{"compound": "AsSb5", "space_group": "Cm", "system": "-1.6% biaxial strain in the (001) plane", "method": "DFT (LDA)", "calculated band gap [eV]": 0.0}
{"compound": "ScSbLa₂O₆", "space_group": "R3", "method": "MACE-MPA-0 (machine-learned potential)", "elastic constant C44 [GPa]": 9.48, "Poisson's ratio (Hill average)": 0.393, "longitudinal speed of sound in a polycrystal [km/s]": 4.367, "transverse speed of sound in a polycrystal [km/s]": 1.834, "elastic Debye temperature [K]": 249.1}